According to PBE, Pd₃Li (#221) has a B0 of 122 GPa.
According to SevenNet-l3i5 (machine-learned potential), ZrSi2CGe2 (Imm2) has a B0 of 75 GPa.